crystal	system	theory	remark	transition level above valence band of monoclinic ZrO2 (+2/+1) [eV]	transition level below conduction band of monoclinic ZrO2 (+2/+1) [eV]	transition level above valence band of amorphous SiO2 (+2/+1) [eV]	transition level below conduction band of amorphous SiO2 (+2/+1) [eV]
oxygen interstitial near the interface between monoclinic ZrO2(001) and amorphous SiO2	2.4 Å into the monoclinic ZrO2 from interface 1, bonded to 1 O at charge +2, bonded to 1 Si + 1 Zr at charge -2	HSE06	one site in one model; a metastable level; includes a wider rearrangement of the stack; the defect moves or rebonds away from this site; not converged with the cell's size; its depth differs with its charge; this method missed its lab check	3.36	1.85	3.89	3.58